DFT results

compound  functional  remark  adsorption energy at the step foot, relative to the free atom (negative = bound) [eV]
single Zr adatom at a densely packed step edge of Al(100)  DFT (PBEsol)  the same calculation in r2SCAN+rVV10 missed its lab check on metal adatoms; the adatom is metastable, as it's lower once it enters or rearranges the surface  -5.878